Computed values

r²SCAN+rVV10 run on Sc₂(SeO₃)₂(SeO₄) in P2₁/c, No. 14 finished: density-of-states mass of the electrons = 6.84 mₑ, density-of-states mass of the holes = 6.94 mₑ, electrons' least distance to the next band, among the states near their edge = 0.00 eV, electron mass in the lightest direction = 3.55 mₑ, electron mass in the heaviest direction = 13.17 mₑ, distance from the electrons' edge to the other spin's = 0.00 eV
r²SCAN+rVV10 run on CsHgI₃ in C2/m, No. 12 finished: density-of-states mass of the electrons = 0.42 mₑ, density-of-states mass of the holes = 1.16 mₑ, electrons' least distance to the next band, among the states near their edge = 0.19 eV, electron mass in the lightest direction = 0.28 mₑ, electron mass in the heaviest direction = 0.75 mₑ, distance from the electrons' edge to the other spin's = 0.00 eV
a calculation of effective masses (r²SCAN on HSE06's structure, without spin-orbit coupling) run on wurtzite SiC finished: density-of-states mass of the electrons = 0.58 mₑ, density-of-states mass of the holes = 2.01 mₑ, mean hole mass = 1.22 mₑ, electron mass in the lightest direction = 0.26 mₑ, electron mass in the heaviest direction = 0.43 mₑ, distance from the electrons' edge to the other spin's = 0.00 eV; vs measured: SiC (α, P63mc): electron mass 0.6 m_e (averaged effective mass); SiC (α, hexagonal, P63mc): hole mass 1 m_e
r²SCAN+rVV10 run on Cs₂AgBiBr₆ in Fm3̄m, No. 225 finished: density-of-states mass of the electrons = 0.75 mₑ, density-of-states mass of the holes = 1.09 mₑ, electrons' least distance to the next band, among the states near their edge = 2.06 eV, electron mass in the lightest direction = 0.30 mₑ, electron mass in the heaviest direction = 0.30 mₑ, distance from the electrons' edge to the other spin's = 0.00 eV
r²SCAN, without spin-orbit coupling, at 300 K run on tetragonal AgGaS₂ finished: density-of-states mass of the electrons = 0.18 mₑ, density-of-states mass of the holes = 1.20 mₑ
a calculation of effective masses (r²SCAN on HSE06's structure, without spin-orbit coupling) run on Zr₃N₄ in Pnma, No. 62 finished: density-of-states mass of the electrons = 4.32 mₑ, density-of-states mass of the holes = 0.89 mₑ, mean hole mass = 0.87 mₑ, electrons' least distance to the next band, among the states near their edge = 0.00 eV, electron mass in the lightest direction = 0.73 mₑ, electron mass in the heaviest direction = 8.87 mₑ
a calculation of effective masses (r²SCAN on HSE06's structure, without spin-orbit coupling) run on Zn₃BeTe₄ in P4̄3m, No. 215 finished: density-of-states mass of the electrons = 0.60 mₑ, density-of-states mass of the holes = 1.80 mₑ, mean hole mass = 0.54 mₑ, electrons' least distance to the next band, among the states near their edge = 0.00 eV, electron mass in the lightest direction = 0.25 mₑ, electron mass in the heaviest direction = 0.25 mₑ
r²SCAN+rVV10 run on SrY₂S₄ in Pnma, No. 62 finished: density-of-states mass of the electrons = 0.63 mₑ, density-of-states mass of the holes = 1.41 mₑ, electrons' least distance to the next band, among the states near their edge = 0.25 eV, electron mass in the lightest direction = 0.34 mₑ, electron mass in the heaviest direction = 1.13 mₑ, distance from the electrons' edge to the other spin's = 0.00 eV
r²SCAN+rVV10, without spin-orbit coupling, at 300 K run on InGeSe in R3̄m, No. 166 finished: density-of-states mass of the electrons = 0.06 mₑ, density-of-states mass of the holes = 0.48 mₑ
a calculation of effective masses (r²SCAN on HSE06's structure, without spin-orbit coupling) run on Ca₃WO₆ in P2₁/c, No. 14 finished: density-of-states mass of the electrons = 1.34 mₑ, density-of-states mass of the holes = 9.45 mₑ, mean hole mass = 5.89 mₑ, electrons' least distance to the next band, among the states near their edge = 0.00 eV, electron mass in the lightest direction = 1.04 mₑ, electron mass in the heaviest direction = 1.92 mₑ
a calculation of effective masses (r²SCAN on HSE06's structure, without spin-orbit coupling) run on PbB2Se4 in I422 finished: density-of-states mass of the electrons = 1.64 mₑ, density-of-states mass of the holes = 1.57 mₑ, mean hole mass = 0.52 mₑ, electrons' least distance to the next band, among the states near their edge = 0.33 eV, electron mass in the lightest direction = 0.38 mₑ, electron mass in the heaviest direction = 1.26 mₑ
r²SCAN run on ScWN₃ in R3c, No. 161 finished: density-of-states mass of the electrons = 2.47 mₑ, density-of-states mass of the holes = 9.73 mₑ, electrons' least distance to the next band, among the states near their edge = 0.13 eV, electron mass in the lightest direction = 0.59 mₑ, electron mass in the heaviest direction = 0.93 mₑ, distance from the electrons' edge to the other spin's = 0.00 eV
r²SCAN run on MgSn₂O₅ in Cmcm, No. 63 finished: density-of-states mass of the electrons = 0.30 mₑ, density-of-states mass of the holes = 5.58 mₑ, electrons' least distance to the next band, among the states near their edge = 1.95 eV, electron mass in the lightest direction = 0.30 mₑ, electron mass in the heaviest direction = 0.32 mₑ, distance from the electrons' edge to the other spin's = 0.00 eV
a calculation of effective masses (r²SCAN on HSE06's structure, without spin-orbit coupling) run on chalcopyrite MgSnP₂ finished: density-of-states mass of the electrons = 0.18 mₑ, density-of-states mass of the holes = 0.79 mₑ, mean hole mass = 0.62 mₑ, electrons' least distance to the next band, among the states near their edge = 0.12 eV, electron mass in the lightest direction = 0.19 mₑ, electron mass in the heaviest direction = 0.19 mₑ
r²SCAN run on CdTe finished: density-of-states mass of the electrons = 0.09 mₑ, density-of-states mass of the holes = 1.74 mₑ, electrons' least distance to the next band, among the states near their edge = 3.76 eV, electron mass in the lightest direction = 0.10 mₑ, electron mass in the heaviest direction = 0.10 mₑ, distance from the electrons' edge to the other spin's = 0.00 eV; vs measured: electron mass 0.0963 m_e (polaron mass, at resonance energy 1.28 meV, cyclotron resonance)
r²SCAN+rVV10, without spin-orbit coupling, at 300 K run on In₃AlAs₄ in P4̄3m, No. 215 finished: density-of-states mass of the electrons = 0.06 mₑ, density-of-states mass of the holes = 2.01 mₑ
a calculation of effective masses (r²SCAN on HSE06's structure, without spin-orbit coupling) run on Mg₃Hg₂Se₅ in I4̄m2, No. 119 finished: density-of-states mass of the electrons = 0.16 mₑ, density-of-states mass of the holes = 2.72 mₑ, mean hole mass = 0.89 mₑ, electrons' least distance to the next band, among the states near their edge = 1.94 eV, electron mass in the lightest direction = 0.15 mₑ, electron mass in the heaviest direction = 0.21 mₑ
a calculation of effective masses (r²SCAN on HSE06's structure, without spin-orbit coupling) run on Na4SiO4 in P-1 finished: density-of-states mass of the electrons = 0.48 mₑ, density-of-states mass of the holes = 18.50 mₑ, mean hole mass = 20.62 mₑ, electrons' least distance to the next band, among the states near their edge = 1.79 eV, electron mass in the lightest direction = 0.47 mₑ, electron mass in the heaviest direction = 0.50 mₑ
r²SCAN+rVV10 run on Cd₂TeS in P4̄m2, No. 115 finished: density-of-states mass of the electrons = 0.12 mₑ, density-of-states mass of the holes = 1.48 mₑ, electrons' least distance to the next band, among the states near their edge = 2.34 eV, electron mass in the lightest direction = 0.12 mₑ, electron mass in the heaviest direction = 0.13 mₑ, distance from the electrons' edge to the other spin's = 0.00 eV
r²SCAN run on LuScO₃ in P6₃cm, No. 185 finished: density-of-states mass of the electrons = 4.07 mₑ, density-of-states mass of the holes = 4.24 mₑ, electrons' least distance to the next band, among the states near their edge = 0.00 eV, electron mass in the lightest direction = 0.66 mₑ, distance from the electrons' edge to the other spin's = 0.00 eV, electrons' distance to the next band at their edge = 0.00 eV
r²SCAN+rVV10 run on MgAl2Se4 in R-3m finished: density-of-states mass of the electrons = 0.21 mₑ, density-of-states mass of the holes = 5.33 mₑ, electrons' least distance to the next band, among the states near their edge = 0.41 eV, electron mass in the lightest direction = 0.18 mₑ, electron mass in the heaviest direction = 0.34 mₑ, distance from the electrons' edge to the other spin's = 0.00 eV
a calculation of effective masses (r²SCAN on HSE06's structure, without spin-orbit coupling) run on Ga2AlAsTe3 in Cm finished: density-of-states mass of the electrons = 0.17 mₑ, density-of-states mass of the holes = 1.95 mₑ, mean hole mass = 0.58 mₑ, electrons' least distance to the next band, among the states near their edge = 0.47 eV, electron mass in the lightest direction = 0.14 mₑ, electron mass in the heaviest direction = 0.28 mₑ
r²SCAN, without spin-orbit coupling, at 300 K run on In6Se7 in P21/m finished: density-of-states mass of the electrons = 0.40 mₑ, density-of-states mass of the holes = 0.47 mₑ
a calculation of effective masses (r²SCAN on HSE06's structure, without spin-orbit coupling) run on RhNbO4 in I41md finished: density-of-states mass of the electrons = 4.03 mₑ, density-of-states mass of the holes = 2.28 mₑ, mean hole mass = 1.49 mₑ, electrons' least distance to the next band, among the states near their edge = 0.34 eV, electron mass in the lightest direction = 1.35 mₑ, electron mass in the heaviest direction = 3.43 mₑ
r²SCAN run on LuInO₃ in P6₃cm, No. 185 finished: density-of-states mass of the electrons = 0.35 mₑ, density-of-states mass of the holes = 8.73 mₑ, electrons' least distance to the next band, among the states near their edge = 1.02 eV, electron mass in the lightest direction = 0.36 mₑ, electron mass in the heaviest direction = 0.37 mₑ, distance from the electrons' edge to the other spin's = 0.00 eV
r²SCAN+rVV10 run on Cs₂AgSbBr₆ double perovskite in Fm3̄m, No. 225 finished: density-of-states mass of the electrons = 0.71 mₑ, density-of-states mass of the holes = 1.01 mₑ, electrons' least distance to the next band, among the states near their edge = 2.17 eV, electron mass in the lightest direction = 0.28 mₑ, electron mass in the heaviest direction = 0.28 mₑ, distance from the electrons' edge to the other spin's = 0.00 eV
r²SCAN+rVV10 run on Ca3PN in Pm-3m finished: density-of-states mass of the electrons = 0.66 mₑ, density-of-states mass of the holes = 0.83 mₑ, electrons' least distance to the next band, among the states near their edge = 0.00 eV, electron mass in the lightest direction = 0.39 mₑ, electron mass in the heaviest direction = 0.39 mₑ, distance from the electrons' edge to the other spin's = 0.00 eV